HSE06 run on Hg2Zn2SeTe3 (P3m1), (11-20) surface, 4.4 Å film (remark: doubtful: it includes the strain energy of another functional's geometry) finished: γ_surf = 0.1 J/m2
r2SCAN+D4 run on CdF6MgRb2 (No. 225), zinc-on-cadmium substitution (ZnCd), 1 in 4 finished: energy of substitution = -0.3 eV
r2SCAN run on HfAuIn (I4/mmm), (110) surface, 9.5 Å film finished: γ_surf = 1.2 J/m2
LDA run on CoPtNiSi3 (R3m), neutral Si vacancy (next to 1 Co, 3 Ni, 3 Pt and 3 Si), 24-atom cell finished: density of states within about 0.4 eV of the Fermi energy = 0.511 states/eV per atom
PBEsol+DMFT run on AlCoMn2 (No. 216) finished: largest paramagnetic-state d-shell local moment at long times = 3.170 Bohr magnetons, highest instantaneous on-site magnetic moment of the d electrons = 3.424 Bohr magnetons
HSE06 run on PtSi4Ti3 (No. 6), neutral vacancy on the silicon sublattice (VSi) (site 3 of 4), 32-atom cell finished: density of states within about 0.4 eV of the Fermi energy = 0.377 states/eV per atom
LDA run on HgZnO2 (R-3m), (11-20) surface, 6.4 Å film finished: electron affinity = 4.8 eV
HSE06 run on Cl6NaTl2Y (No. 148), (11-20) surface plane, 3.8 Å film finished: ionization energy = 7.0 eV
r2SCAN-L run on Co2CuOPd (No. 123) finished: net spin moment = 0.6 μB per atom
BEEF-vdW run on K3Mn2O8 (No. 166), neutral vacancy on the potassium sublattice (VK) (6-fold site), 26-atom cell finished: density of states within about 0.4 eV of the Fermi energy = 0.417 states/eV per atom, spin polarization near the Fermi level = 37.48 %, total magnetization of the cell = 1 Bohr magnetons, largest atomic spin magnetic moment = 0.375 Bohr magnetons
PBEsol+D3(BJ) run on Al2Ga3P2Sb3 (No. 8), (010) surface plane, 6.2 Å film (remark: doubtful: it includes the strain energy of another functional's geometry) finished: γ_surf = 1.0 J/m2
SevenNet-0 (machine-learned potential) run on Cu2Pd5Sb (No. 139), (100) surface plane, 6.1 Å film finished: γ_surf = 1.2 J/m2